At the r²SCAN+rVV10 level, Cs3Sn4Br12 in Im-3m, #229 shows an absorption of a small sphere in water (400 to 700 nm) of 8.4 μm²/μm³ and an absorption of a small sphere in water (700 to 1350 nm) of 1.5 μm²/μm³.

According to r²SCAN shifted to the HSE06 gap, CaHfGe2O7 in C2, #5 has an onset of direct absorption at 1 per μm of 5.97 eV, a theoretical onset above band gap of 0.08 eV, an onset of direct absorption at 10 per μm of 6.90 eV, a direct absorption at 589 nm of 0.00 per μm and an efficiency of an ideal solar cell 0.5 μm thick by direct absorption of 0.0 %.